First-principles data

formula & symmetry & case & theory & remark & result \\
\hline
monoclinic SnPdSe4 & C2/m & - & r2SCAN & doubtful: it includes the strain energy of another functional's geometry & formation energy -0.37 eV per atom \\
tetragonal Zn2Cu2La & I4/mmm & neutral Cu self-interstitial, periodic cell with 25 atoms & r²SCAN-L & - & density of states within about 0.4 eV of the Fermi level 0.591 states/eV per atom \\